First-principles data

1. C₅H₃ClCuN₂O₂ [Pbcm, orthorhombic]: r²SCAN+rVV10 number of electrons in occupied 2p states per N atom 3.2, occupied N 2p band centre relative to the VBM -6.20 eV, number of electrons in occupied 1s states per H atom 0.6, occupied H 1s band centre relative to the VBM -7.05 eV, number of electrons in occupied 3p states per Cl atom 5.7, occupied Cl 3p band centre relative to the VBM -1.85 eV
2. La₃ZrIn₁₂ [P4/mmm, tetragonal]: DFT (r2SCAN) number of electrons in occupied 5s states per In atom 1.1, occupied In 5s band center relative to the Fermi level -5.25 eV, number of electrons in occupied 5p states per In atom 1.8, occupied In 5p band center relative to the Fermi level -2.78 eV
3. Ag2PbF6 [P-1]: r²SCAN+rVV10 number of electrons in occupied 2p states per F atom 5.6, occupied F 2p band centre relative to the VBM -3.29 eV
4. AuInGa2 [P21/m]: DFT (r2SCAN) number of electrons in occupied 5d states per Au atom 9.5, occupied Au 5d band center relative to the Fermi level -5.47 eV, number of electrons in occupied 5s states per In atom 1.2, occupied In 5s band center relative to the Fermi level -5.07 eV, number of electrons in occupied 5p states per In atom 1.8, occupied In 5p band center relative to the Fermi level -4.17 eV
5. KRhSeS [R3m, rhombohedral]: DFT (r2SCAN) number of electrons in occupied 3p states per S atom 4.7, occupied S 3p band centre relative to the VBM -3.01 eV
6. Mn₃Ga₂Cl₈ [C2/m, monoclinic]: r²SCAN+U+rVV10 number of electrons in occupied 3d states per Mn atom 5.2, occupied Mn 3d band centre relative to the VBM -3.21 eV, number of electrons in occupied 4s states per Ga atom 2.0, occupied Ga 4s band centre relative to the VBM -2.58 eV, number of electrons in occupied 4p states per Ga atom 0.8, number of electrons in occupied 3p states per Cl atom 5.6
7. YAu2Ga4 [Pnma]: DFT (r2SCAN) number of electrons in occupied 4d states per Y atom 2.2, occupied Y 4d band center relative to the Fermi level -3.00 eV, number of electrons in occupied 5d states per Au atom 9.5, occupied Au 5d band center relative to the Fermi level -5.79 eV, number of electrons in occupied 4s states per Ga atom 1.2, occupied Ga 4s band center relative to the Fermi level -6.72 eV
8. TaFe₃ [Fm3̄m, cubic]: DFT (r2SCAN) number of electrons in occupied 5d states per Ta atom 4.1, occupied Ta 5d band center relative to the Fermi level -2.87 eV, number of electrons in occupied 3d states per Fe atom 6.8, occupied Fe 3d band center relative to the Fermi level -2.43 eV
9. Pd₅Pt₆Au [Immm, orthorhombic]: DFT (r2SCAN) number of electrons in occupied 4d states per Pd atom 9.2, occupied Pd 4d band center relative to the Fermi level -2.71 eV, number of electrons in occupied 5d states per Pt atom 9.0, occupied Pt 5d band center relative to the Fermi level -3.04 eV, number of electrons in occupied 5d states per Au atom 9.7, occupied Au 5d band center relative to the Fermi level -4.32 eV
10. MnWO₄ [C2/c, monoclinic]: r²SCAN+U number of electrons in occupied 3d states per Mn atom 5.1, occupied Mn 3d band centre relative to the VBM -2.89 eV, number of electrons in occupied 5d states per W atom 3.0, occupied W 5d band centre relative to the VBM -5.50 eV, number of electrons in occupied 2p states per O atom 4.9, occupied O 2p band centre relative to the VBM -4.01 eV
11. Y6Ru5Ag [Immm]: DFT (r2SCAN) number of electrons in occupied 4d states per Y atom 2.0, occupied Y 4d band center relative to the Fermi level -1.82 eV, number of electrons in occupied 4d states per Ru atom 7.5, occupied Ru 4d band center relative to the Fermi level -1.48 eV, number of electrons in occupied 4d states per Ag atom 9.7, occupied Ag 4d band center relative to the Fermi level -5.37 eV
12. Na₂Mn₂(C₂O₄)(SO₃)₂·2H₂O [C2/c, monoclinic]: r²SCAN+U+rVV10 number of electrons in occupied 3d states per Mn atom 5.2, occupied Mn 3d band centre relative to the VBM -2.24 eV, number of electrons in occupied 1s states per H atom 0.4, occupied H 1s band centre relative to the VBM -7.83 eV, number of electrons in occupied 2p states per C atom 1.8, occupied C 2p band centre relative to the VBM -7.60 eV
13. Sr₂La₂MgRu₃O₁₂ [P2₁/c, monoclinic]: DFT (r2SCAN) number of electrons in occupied 5d states per La atom 1.2, occupied La 5d band center relative to the Fermi level -3.95 eV, number of electrons in occupied 4f states per La atom 0.2, occupied La 4f band center relative to the Fermi level -2.97 eV, number of electrons in occupied 4d states per Ru atom 5.9, occupied Ru 4d band center relative to the Fermi level -4.05 eV
14. LiNp₅S₈ [P1, triclinic]: DFT (r2SCAN) number of electrons in occupied 6d states per Np atom 2.0, number of electrons in occupied 5f states per Np atom 4.2, occupied Np 5f band centre relative to the VBM -0.55 eV, number of electrons in occupied 3p states per S atom 4.5, occupied S 3p band centre relative to the VBM -3.36 eV
15. La8PdCu2 [C2/m]: DFT (r2SCAN) number of electrons in occupied 3d states per Cu atom 9.6, occupied Cu 3d band center relative to the Fermi level -3.23 eV
16. Rb2RaBr4 [I-42d]: r²SCAN+rVV10 number of electrons in occupied 4p states per Rb atom 6.0, occupied Rb 4p band centre relative to the VBM -8.94 eV, number of electrons in occupied 4p states per Br atom 5.8, occupied Br 4p band centre relative to the VBM -0.84 eV